Simulation summary

crystal, symmetry, method, result
Pb₂Cd₂RbCs₃, Pm, DFT-HSE06, density ρ 4.870 g/cm^3; mean NN distance 3.464 Å; unit-cell parameter a 7.413 Å; b-axis lattice constant 7.080 Å; lattice constant c 7.634 Å; conventional unit-cell parameter β 107.0 °
BiY₆Sb₂O₆, Fmmm, DFT-r2SCAN, density ρ 6.047 g/cm^3; mean NN distance 2.475 Å; unit-cell parameter a 5.448 Å; b-axis lattice constant 13.35 Å; lattice constant c 16.34 Å; mean Bi–neighbor distance (20 nearest neighbors) 3.714 Å
TlHg₂CsTeSe₃, P1, DFT-r2SCAN, density ρ 6.148 g/cm^3; mean NN distance 2.687 Å; unit-cell parameter a 7.097 Å; b-axis lattice constant 7.336 Å; lattice constant c 7.380 Å; mean Te–neighbor distance (2 nearest neighbors) 2.755 Å
AlCd₂ZnPt₄, Fmm2, DFT-r2SCAN, density ρ 14.52 g/cm^3; mean NN distance 2.748 Å; mean Zn–neighbor distance (12 nearest neighbors) 2.836 Å; mean Cd–neighbor distance (12 nearest neighbors) 2.817 Å
Co₁₂NbTa₃, Im3̄m, DFT-r2SCAN, density ρ 11.93 g/cm^3; mean NN distance 2.545 Å; unit-cell parameter a 7.203 Å; mean Ta–neighbor distance (12 nearest neighbors) 2.547 Å; mean Nb–neighbor distance (12 nearest neighbors) 2.545 Å
Bi₆O₈ICl, I4/mmm, DFT-HSE06, density ρ 8.638 g/cm^3; mean NN distance 2.420 Å; unit-cell parameter a 5.580 Å; lattice constant c 19.07 Å; mean I–neighbor distance (20 nearest neighbors) 3.746 Å; mean Cl–neighbor distance (20 nearest neighbors) 3.731 Å
PtNiMn₂S₄O₁₆, C2/m, DFT-PBEsol, density ρ 4.319 g/cm^3; mean NN distance 1.598 Å; unit-cell parameter a 15.41 Å; b-axis lattice constant 5.094 Å; lattice constant c 8.821 Å; conventional unit-cell parameter β 123.9 °
Ga₄AuCu₃Sc₄, Pm, DFT-r2SCAN, density ρ 6.918 g/cm^3; mean NN distance 2.592 Å; unit-cell parameter a 6.555 Å; b-axis lattice constant 4.229 Å; lattice constant c 7.327 Å; conventional unit-cell parameter β 90.15 °